First-principles data

a-SiO2 slab with 4.1 surface OH per nm², tricarbonyl(trimethylenemethane)ruthenium adsorbed on a full inhibitor layer of trimethoxy(propyl)silane (bound by Si(nPr)(OMe)3 + H* → SiC5H13O2* + CH4O; 2.8 per nm²), less one molecule per cell,, lateral cell area: 1.45 nm² / transition-state theory on HSE06-D3(BJ)//r2SCAN+rVV10 (remark: not checked against measurements; one patch of a glass that a learned potential made; the slab has a lower form; with estimated vibrations) / Arrhenius activation energy of molecular desorption (250 °C) 0.73 eV / log10 of the rate constant of molecular desorption in s⁻¹ (150 °C) 8.8 / log10 of the rate constant of molecular desorption in s⁻¹ (250 °C) 10.5 / log10 of the rate constant of molecular desorption in s⁻¹ (350 °C) 11.6